Computed values

compound  case  theory  remark  result
the reaction BH2OC(CF3)(CHC(CF3)(O))* → hfac* + BH2* on Rh(100)  hfac: hexafluoroacetylacetonate  harmonic transition-state theory on r2SCAN+rVV10//rev-vdW-DF2  the same calculation in rev-vdW-DF2 missed its lab check on barriers  log₁₀(k_−1/s⁻¹), reverse step, per site with θ = 1 for each reacting adsorbate, T = 300 °C -0.1; log10 of the probability of reaction per surface impingement from the gas at 300 °C 0.0
H abstraction from H₂O* forming OH* and H* on Ru(101̄5) functionalized with 1.8 acac per nm²  1.69 nm² cell, acac: acetylacetonate  harmonic transition-state theory on rev-vdW-DF2  this method missed its lab check on clean surfaces' barriers  log₁₀(k_−1/s⁻¹), reverse step, per site with θ = 1 for each reacting adsorbate, T = 300 °C 0.0